DFT results

PET-OMat-S (machine-learned potential) run on CdHg₅Te₆ (cadmium mercury telluride) [P1], Bi incorporated on the Hg sublattice (Bi_Hg) (site 2 of 5), 1 in 10 finished: ΔE_sub = 0.35 eV